DFT results

* Si$_{0.5}$Ge$_{0.5}$(100) surface with OH on the Si atom and H on the Ge atom of every dimer, on alternating sides of the dimer row, etch step (*GeH)(*Si)2Si(OH) + HCl(g) → (*GeH)(*Si)2SiCl + H2O(g) (HCl replacing OH), Si site, nearest neighbors before the step: O 1.66 Å, Si 2.35 Å, Si 2.36 Å, Ge 2.47 Å, bond broken: 1.66 Å, cell area: 1.22 nm²: r2SCAN+rVV10 (remark: one random arrangement of the alloy) change in outward dipole moment per cell from the initial surface to the transition state -0.01 e Å, Hirshfeld charge at the saddle point on the Si atom taking part in the reaction 0.15 e, Hirshfeld charge at the saddle point on the O atom taking part in the reaction -0.15 e, Hirshfeld charge at the saddle point on the Cl atom taking part in the reaction -0.21 e, Hirshfeld charge at the saddle point on the H atom taking part in the reaction 0.16 e, Δμ$_{⊥}$ per cell (outward positive, post-step minus pre-step surface, any gas product gone) -0.13 e Å
* α-cristobalite SiO$_{2}$ (101) slab, NH$_{2}$ coverage 4.9 nm⁻², etch step (*O)3Si(NH2) + HF(g) + H2O(g) → (*O)2SiF(NH2) + *OH + H2O(g) (HF breaking the Si-O back bond, with H2O as the proton's relay), simulation box with 1.63 nm² in-plane area: r2SCAN+rVV10 (remark: the surface is metastable, as it has a lower form) Δμ$_{⊥}$ per cell (outward positive, post-step minus pre-step surface, any gas product gone) -0.43 e Å
* chlorine-passivated silicon (111) surface, reaction PH3(g) + Cl* → PH2* + HCl(g) (exchange with a surface group; the two bonds swap partners) at a surface Si atom, simulation box cross-sectional area: 1.15 nm2: r2SCAN+rVV10 μ$_{after}$ − μ$_{before}$ for the surface in this step (per cell, outward component, without any gaseous product) 0.09 e Å